DFT results

At the ωB97M-V/SMD//B3LYP-D4 with no outer waters level, the aqueous conversion of [MoO2(C2H3O2)(C2H4O2)(OH)(H2O)] (distorted octahedral, singlet, ligand bound by 2 carboxyl O, protonated at carboxyl O) to [MoO2(C2H3O2)(C2H4O2)(OH)] (octahedral, singlet, ligand bound by 3 carboxyl O, protonated at carboxyl O) (balanced by liquid water; ligand, in any protonation state: acetate) (remark: not checked against measurements) shows a standard Gibbs energy change at 25 °C of -13.2 kJ/mol.

At the LC-ωPBE-D3(BJ)/SMD//B3LYP-D4 with no outer waters level, the aqueous conversion of [Ti(NH2O)(OH)3(H2O)] (roughly octahedral, singlet, ligand bound by 1 O on N and 1 amine N) to [Ti(NH2O)(OH)3(H2O)2] (pentagonal bipyramidal, singlet, ligand bound by 1 O on N and 1 amine N) (balanced by liquid water; ligand, in any protonation state: hydroxylamine) (remark: not checked against measurements) shows a standard Gibbs energy change at 25 °C of 24.3 kJ/mol.

According to LC-ωPBE-D3(BJ)/SMD//B3LYP-D4 with no outer waters, the aqueous conversion of [Si(C2O4)2(H2O)2] (octahedral, singlet, ligand bound by 4 carboxyl O) to [Si(C2HO4)(C2O4)(OH)(H2O)2] (octahedral, singlet, ligand bound by 3 carboxyl O, protonated at carboxyl O) (balanced by liquid water; ligand, in any protonation state: oxalate) (remark: not checked against measurements) has a standard Gibbs energy change at 25 °C of 26.2 kJ/mol.

According to ωB97M-V/SMD//B3LYP-D4 with no outer waters, the aqueous conversion of [MoCl2(OH)4]²⁻ (octahedral, triplet) to [MoOCl2(OH)2]²⁻ (trigonal bipyramidal, triplet) (H₂O(l) used to balance the equation) (remark: not checked against measurements) has a standard Gibbs energy change at 25 °C of 14.5 kJ/mol.

At the PBE0-D3(BJ)/SMD//B3LYP-D4 with no outer waters level, the aqueous conversion of [Ni(HO2)2(H2O)4] (octahedral, triplet, ligand bound by 2 O, protonated at O ×2) to [Ni(HO2)(H2O2)(OH)(H2O)3] (octahedral, triplet, ligand bound by 2 OH, protonated at O and coordinated O ×2) (balanced by liquid water; ligand, in any protonation state: peroxide) (remark: not checked against measurements) shows a standard Gibbs energy change at 25 °C of 2.0 kJ/mol.

According to r2SCAN-D4/SMD//B3LYP-D4 with no outer waters, the aqueous conversion of [Ti(C5H7O2)(OH)(H2O)3]²⁺ (octahedral, singlet, ligand bound by 2 carbonyl O) to [TiO(C5H8O2)(H2O)3]²⁺ (octahedral, singlet, ligand bound by 2 carbonyl O, protonated at C) (balanced by liquid water; ligand, in any protonation state: acetylacetonate) (remark: not checked against measurements) has a standard Gibbs energy change at 25 °C of 36.6 kJ/mol.

According to PBE0-D3(BJ)/SMD//B3LYP-D4 with no outer waters, the aqueous conversion of [Cu(C3H4N2)2]⁺ (linear, singlet, ligand bound by 2 ring N, protonated at ring N ×2) to [Cu(C3H4N2)2(H2O)]⁺ (T-shaped, singlet, ligand bound by 2 ring N, protonated at ring N ×2) (balanced by liquid water; ligand, in any protonation state: pyrazole) (remark: not checked against measurements) has a standard Gibbs energy change at 25 °C of 11.2 kJ/mol.

At the ωB97M-V/SMD//B3LYP-D4 with 12 explicit outer waters and a learned potential's vibrations level, the aqueous conversion of [TiO(NO3)(OH)(H2O)3] (octahedral, singlet, ligand bound by 1 O) to [Ti(NO3)(OH)3(H2O)2] (octahedral, singlet, ligand bound by 1 O) (balanced by liquid water; ligand, in any protonation state: nitrate) (remark: not checked against measurements; unsure by about 10 kJ/mol) shows a standard Gibbs energy change at 25 °C of 4.0 kJ/mol.

At the PBE0-D3(BJ)/SMD//B3LYP-D4 with no outer waters level, the aqueous conversion of [CuF(H2O)5]⁺ (octahedral, doublet) to [CuF(H2O)4]⁺ (square pyramidal, doublet) (H₂O(l) used to balance the equation) (remark: not checked against measurements) shows a standard Gibbs energy change at 25 °C of -1.1 kJ/mol.

At the LC-ωPBE-D3(BJ)/SMD//B3LYP-D4 with no outer waters level, the aqueous conversion of [Co(SO4)(OH)(H2O)4]⁻ (octahedral, quartet, ligand bound by 1 sulfuryl O) to [Co(SO4)(OH)(H2O)2]⁻ (tetrahedral, quartet, ligand bound by 1 sulfuryl O) (balanced by liquid water; ligand, in any protonation state: sulfate) (remark: not checked against measurements) shows a standard Gibbs energy change at 25 °C of -6.9 kJ/mol.

According to ωB97M-V/SMD//B3LYP-D4 with no outer waters, the aqueous conversion of [Hg(C2H3N3)(H2O)5]²⁺ (octahedral, singlet, ligand bound by 1 ring N, protonated at ring N) to [Hg(C2H3N3)(H2O)4]²⁺ (trigonal bipyramidal, singlet, ligand bound by 1 ring N, protonated at ring N) (balanced by liquid water; ligand, in any protonation state: 1,2,4-triazole) (remark: not checked against measurements) has a standard Gibbs energy change at 25 °C of -1.3 kJ/mol.

According to ωB97M-V/SMD//B3LYP-D4 with no outer waters, the aqueous conversion of [Cu(HSO4)(H2O)3] (distorted seesaw, singlet, ligand bound by 1 sulfuryl O, protonated at sulfuryl O) to [Cu(HSO4)(H2O)2] (T-shaped, singlet, ligand bound by 1 sulfuryl O, protonated at sulfuryl O) (balanced by liquid water; ligand, in any protonation state: sulfate) (remark: not checked against measurements) has a standard Gibbs energy change at 25 °C of -1.6 kJ/mol.

At the r2SCAN-D4/SMD//B3LYP-D4 with no outer waters level, the aqueous conversion of [ZrF3(OH)(H2O)4] (dodecahedral, singlet) to [ZrF3(OH)(H2O)3] (capped octahedral, singlet) (H₂O(l) used to balance the equation) (remark: not checked against measurements) shows a standard Gibbs energy change at 25 °C of 2.9 kJ/mol.

According to r2SCAN-D4/SMD//B3LYP-D4 with no outer waters, the aqueous conversion of [ZnF2(H2O)4] (octahedral, singlet) to [ZnF2(H2O)2] (tetrahedral, singlet) (balanced by liquid water) (remark: not checked against measurements) has a standard Gibbs energy change at 25 °C of 0.7 kJ/mol.

According to LC-ωPBE-D3(BJ)/SMD//B3LYP-D4 with no outer waters, the aqueous conversion of [SnF2(H2O)4]²⁺ (octahedral, singlet) to [SnF2(H2O)5]²⁺ (pentagonal bipyramidal, singlet) (H₂O(l) used to balance the equation) (remark: not checked against measurements) has a standard Gibbs energy change at 25 °C of 19.2 kJ/mol.

According to ωB97M-V/SMD//B3LYP-D4 with no outer waters, the aqueous conversion of [TiO(C4H2O4)(H2O)3] (distorted octahedral, singlet, ligand bound by 2 carboxyl O) to [TiO(C4H2O4)(H2O)2] (square pyramidal, singlet, ligand bound by 2 carboxyl O) (balanced by liquid water; ligand, in any protonation state: maleate) (remark: not checked against measurements) has a standard Gibbs energy change at 25 °C of 8.3 kJ/mol.